* Ca3ZnMnO6 in R-3c, Co incorporated on the Zn sublattice (CoZn), substituted fraction x = 1/4: PBEsol (remark: not the ground state) net spin moment of the cell 15 μB, largest spin moment on one atom 2.579 μB
* Ag4SnBi in F-43m: r2SCAN density of states within about 0.4 eV of the Fermi level 0.324 states/eV per atom
* TiMo2Si2C5 in R3m, neutral Ti vacancy defect (VTi), 40-atom supercell, referenced to the pure elements: r2SCAN+SOC formation energy 5.25 eV
* Sn3CdTe4 in Cmmm: LDA density of states within about 0.4 eV of the Fermi level 0.239 states/eV per atom
* (11-20)-oriented PdNi3In6 surface in P3m1, 4.4-Å-thick slab: PBEsol surface energy 1.05 J/m2
* (001)-oriented beta-diantimony tetroxide surface in C2/c, 6.5-Å-thick slab: PBEsol work function 5.18 eV
* Li3AlGa2O6 in C2/m, neutral Li vacancy defect (VLi) (site 2 of 2), 36-atom supercell: LDA net spin moment of the cell 0.967 μB, largest spin moment on one atom 0.110 μB
* YSc4AlN6 in Cm, Se substituting for N (next to 1 Al, 3 Sc and 2 Y), 1 in 12: r2SCAN lattice constant a 17.01 Å, lattice constant b 3.331 Å, lattice constant c 5.610 Å, mean distance from the doped site to its 6 nearest neighbours 2.534 Å, change in volume per atom 7.572 %
* KAg3ZrSeS3 in R3m: MS-PBEl theoretical band gap 1.57 eV
* cerium(III) bromide (CeBr3) in P63/m: PBEsol lattice constant a 7.974 Å, lattice constant c 4.291 Å, density 5.339 g/cm³, mean distance to the nearest neighbour 3.009 Å, shortest distance between two atoms 3.009 Å [experimental value: a = 7.936, c = 4.435 Å (D0_19), density = 5.18 g/cm³]
* La2GeI2 in R-3m, P incorporated on the Ge sublattice (PGe), substituted fraction x = 1/7: DD-RSH-CAM (remark: doubtful) net spin moment of the cell 1 μB
* hafnium germanate (HfGeO4) in I41/amd: r2SCAN+D3(BJ)-ATM electron effective mass 0.47 m_e
* CsZn2BO3Cl2 in R32: PBEsol bulk modulus 36 GPa
* MnFeAs in F-43m, Mg incorporated on the Mn sublattice (MgMn), substituted fraction x = 1/8: PBEsol+DMFT largest lasting moment of a d shell in the paramagnet 3.176 μB, largest instantaneous moment of a d shell 3.444 μB
* Y18Sn6PTe11 in C2: r2SCAN+SOC density of states within about 0.4 eV of the Fermi level 0.290 states/eV per atom
* (001)-oriented La2GaTe surface in Cmcm, 8.7-Å-thick slab: mBEEF work function 2.94 eV
* ordered Hf3.5Ti0.5Mo3 in Pm: PET-MAD-S 1.6 (machine-learned potential) shear modulus (Hill average) 43.14 GPa, Young's modulus (Hill average) 117.9 GPa, highest zone-centre vibration of the computed cell 221.2 cm⁻¹, energy of mixing from Ti4Mo3 and Hf4Mo3 in the R-3m structure 9.339 meV/atom, Poisson's ratio (Hill average) 0.367, longitudinal speed of sound in a polycrystal 4.086 km/s
* (100)-oriented CaNiSi3 surface in I4mm, 6.1-Å-thick slab: LDA work function 4.03 eV
* PbCuF4 in C2/m, (010) surface, 8.6 Å film: SevenNet-0 (machine-learned potential) surface energy 0.33 J/m2
* HfRhNiZn in I-4m2, (100) surface, 4.0 Å film: TASK density of states within about 0.2 eV of the Fermi level 0.589 states/eV per atom
* Co in Fm-3m, In substituting for Co, 1 in 27: r2SCAN density of states within about 0.4 eV of the Fermi level 0.712 states/eV per atom, spin polarisation near the Fermi level -67.95 %, net spin moment of the cell 47.37 μB, largest spin moment on one atom 1.948 μB
* Zr5Ir3 in P63/mcm, Ru incorporated on the Ir sublattice (RuIr), substituted fraction x = 1/12: HSE06 density of states within about 0.4 eV of the Fermi level 0.708 states/eV per atom
* Ni2AuCuN in P4/mmm: r2SCAN volume 11.2 Å³/atom
* FeIr3Zn2 in Cmmm, (010) surface, 19.0 Å film: r2SCAN magnetic moment 0.72 μB/atom